Computed values

HSE06+D3(BJ) run on Hf2Se3Te in Cm, neutral Se vacancy (site 2 of 6), 36-atom cell, from the pure elements (remark: doubtful: it includes the strain energy of another functional's geometry) finished: defect formation energy = 4.40 eV
PET-MAD-S 1.6 (machine-learned potential) run on orthorhombic ordered Ga0.6Al0.4P0.8Sb0.2 in #44, neutral Ga antisite on the Al site (Ga_Al) (next to 2 P and 2 Sb), 50-site supercell, all Δμ = 0 relative to the elemental phases finished: defect formation energy = 0.21 eV